At the rev-vdW-DF2 level, the reaction Ni(CH2CHCH2)(Cp)* → Ni(Cp)* + CH2CHCH2* on Si-terminated NiSi2(111) precovered with 5.2 CH2CHCH2 per nm² (1.15 nm² cell) (remark: this method missed its lab check on clean surfaces' barriers; the barrier may be too high, as the path starts above the reactants' lowest state; counts from the reactant's rearranged layer; the top may be too high, as its layer is in a higher form than the reactant's; the search may have missed a lower arrangement of the layer; the path may rise further; a lower path may have been missed; only an estimate, as no saddle converged) shows a transition-state level on the energy profile, with the gas-phase reactant as zero of 3.23 eV.

According to DD-r2SCAN, a vacancy of Si next to interstitial H in β-Si3N4 [P63/m] (net spin 0 μB at charge -1 and 1 μB at charge -2, in a metastable form at charge -2) (remark: a lower electronic state was found; one charge is never the lowest (negative U); such values missed their lab check) has a vertical emission energy for radiative electron capture at charge state -1 of 0.69 eV, a vertical photoionization energy for electron emission from charge state -2 of 6.64 eV, a vertical luminescence energy for valence-band hole capture, initial defect charge -2 of 0.31 eV and a vertical optical transition energy for hole ionization at q = -1 of 6.26 eV.

At the PBE0-D3(BJ)//ωB97X-D3(BJ) level, the gas-phase ion-pair formation e⁻ + SbMe2Ph → SbMe2⁺ + Ph⁻ + e⁻ (remark: not checked against measurements) shows a thermochemical threshold E$_{th}$(0 K) of 9.48 eV.

At the r2SCAN meta-GGA level, gallium vacancy near the heterointerface of pseudomorphic Al$_{0.5}$Ga$_{0.5}$N grown on GaN(0001) (1.6 Å into the GaN from interface 2, the N face, (000-1), of GaN against Al0.5Ga0.5N, at a site bonded to 4 N) (remark: one site in one model; the defect moves or rebonds away from this site; not converged with the cell's size; a broken-symmetry spin state; the same calculation in HSE06 missed its lab check) shows a disproportionation energy U_eff for 2 D^q → D^(q+1) + D^(q−1), q = +2 of -0.57 eV.

According to r2SCAN+rVV10, polar orthorhombic (Pca21) ZrO2 with N on 3.12% of the anion sites and compensating vacancies on 1.56% of the O sites (clamped to the polar phase's (111) plane at 0% biaxial strain, in its own lowest orientation, Zr32O61N2 cell) (remark: not checked against measurements) has a shortest cell edge in the pseudocubic setting of 5.072 Å, a middle pseudocubic lattice parameter of 5.097 Å and a maximum pseudocubic lattice parameter of 5.266 Å.

At the r2SCAN+rVV10 level, Sn(NMe2)4 adsorbed on bare rutile TiO2(110) (coverage 0.87 per nm², reacted: split into SnC6H18N3 (on O and Ti) and C2H6N (on Ti), 1 Sn-N bond opened) (remark: not checked against measurements; depends on the slab's thickness; other products may be lower) shows an E$_{ads}$ for reactive adsorption from the gas phase (negative if exothermic) of -3.23 eV.

According to BEEF-vdW on rev-vdW-DF2 geometries, an ordered monolayer of the carboxylic acid C8H8O2 (R-COOH → RCOO* + ½ H2, R = benzyl) on bare Ir(111) (5.24 molecules per nm², 2 per cell) (remark: this kind of calculation missed its lab check; such changes were mostly too negative) has a work function shift relative to the uncoated surface of -1.94 eV.

According to rev-vdW-DF2 on r2SCAN+rVV10 geometries, the reaction Si-O + CH3OH → Si-OCH3 + H-O of one molecule with one Si-O bond in amorphous Zn2SiO4 (at one 1.62 Å bond picked as typical, with the attacked Si bonded to 4 O, and the leaving O to 1 Si and 2 Zn at angles of 120° and 141° to the bond) (remark: the same calculation in r2SCAN+rVV10 missed its lab check on reaction energies; a learned potential made the glass; other bonds change too; the search is unsure in glasses with a metal) has a reaction energy ΔE referenced to the isolated molecule and the bare glass, negative if favorable of 1.98 eV.

At the RPBE on r2SCAN geometries level, vacancy-assisted molybdenum migration in niobium trialuminide (NbAl$_{3}$) [No. 139] (starting from Mo on Al's site and a vacancy of Al, whose lowest pair has Mo moved to Nb's site) (remark: the same calculation in r2SCAN missed its lab check; an upper bound) shows an extrinsic diffusion activation energy (fixed vacancy concentration) of 0.66 eV.

According to PBEsol ΔSCF on r2SCAN+rVV10 geometries, an N atom (in C8H21N2Si; bonded to H, C and Si) of reacted SiH2(NHtBu)2 (split into C8H21N2Si (on Si) and H (on Si)) on clean Si(100)-p(2×2) with buckled dimers (coverage 0.42 per nm²) (remark: not checked against measurements; other products may be lower) has a core-level N 1s binding-energy shift (relative to N bonded to H, C and Si in gaseous SiH2(NHtBu)2) of 0.20 eV.

At the r2SCAN meta-GGA level, dissolved K in NbSi2 [P6222] (rich limits set by the pure elements or spontaneous vacancies, ignoring other compounds) (remark: this method missed its lab check) shows an activation energy for Si-vacancy-mediated diffusion at equilibrium under Nb-rich conditions, referenced to the most stable site of 1.72 eV and an equilibrium activation energy for diffusion by the Si vacancy mechanism, relative to its most stable site (Si-rich limit) of 3.06 eV.

According to r2SCAN meta-GGA, an O atom (bonded to 1 Ga and 3 Zn; 3.48 Å from the defect) at interstitial H (charge -1; as a hydroxyl; nearest metals Zn at 2.5 Å, Zn at 2.5 Å, In at 2.7 Å, Ga at 2.7 Å and Zn at 3.2 Å) in amorphous indium gallium zinc oxide with an atomic ratio of In:Ga:Zn = 2:1:3 (remark: not checked against measurements; a learned potential made the glass; it may ionize in a larger cell; metals trap two of the electrons, and in HSE06 such forms are almost never as stable as charge +1; without the cell's charged background, about 0.2 eV higher per unit of positive charge; with the core hole its sign may differ) has an O 1s XPS binding energy shift (initial-state approximation) referenced to the mean of all O sites in the defect-free film of -0.22 eV and a ΔE$_{B}$(O 1s, initial state) with respect to the same site in the defect-free cell of -0.10 eV.

According to HISS, a titanium dopant on an indium site paired with an oxygen vacancy (TiIn–VO) in bixbyite indium sesquioxide (on the In site with 6 O neighbours at a mean 2.19 Å, net spin 1 μB at charge +2 and 0 μB at charge +1, in a metastable form at charge +1) (remark: a lower state was found; one charge is never the lowest (negative U); the pair isn't bound at some charges; from an extrapolated curve; such barriers missed their lab check, and real ones can be far lower) has an electron capture barrier E$_{b}$ (classical, CCD, initial charge state q = +2) of 0.03 eV and a nonradiative electron capture barrier in the Marcus approximation, charge state +2 before capture of 0.05 eV.

According to PBEsol on HSE06 geometries, tantalum at an interstitial site ($\mathrm{Ta_{i}}$) in α-aluminium oxide (charge +2, spin 1/2, about Ci symmetry, nucleus: Ta with 6 O at 2.08 to 2.11 Å and 2 Al at 2.33 Å, part of the defect and with the most spin) (remark: transition-metal guests' couplings missed their lab check; this charge is never the stable one; the orbital term is left out, and may be large; the isotropic part lacks core polarization) has a ¹⁸¹Ta anisotropic hyperfine parameter b (A∥ = a + 2b) of -66.8 MHz.

According to r2SCAN+rVV10 on rev-vdW-DF2 geometries, an ordered monolayer of the carboxylic acid C9H18O2 (R-COOH → RCOO* + ½ H2, R = octyl) on pristine Rh(111) (4.6 molecules per nm², 2 per cell) (remark: not checked against measurements) has a monolayer formation energy per molecule from the uncoated substrate and the vapor (negative values favorable) of -1.64 eV and a work function of the surface without the monolayer of 5.25 eV.

According to PBEsol ΔSCF on r2SCAN geometries, a lanthanum dopant on a hafnium site paired with a nitrogen dopant on an oxygen site (LaHf–NO) in hafnium zirconate (HfZrO$_{4}$) [No. 7] (polar orthorhombic phase, Hf and Zr in alternate (001) planes, charge 0, on the O site with 2 Hf at 2.12 to 2.24 Å and 2 Zr at 2.15 to 2.26 Å, atom: N with 1 O at 1.52 Å, 1 Hf at 2.14 Å, 2 Zr at 2.14 to 2.40 Å and 1 La at 2.50 Å, part of the defect) (remark: such values missed their lab check) has a N 1s BE shift referenced to the nitrogen-on-oxygen defect with charge -1 of 2.88 eV.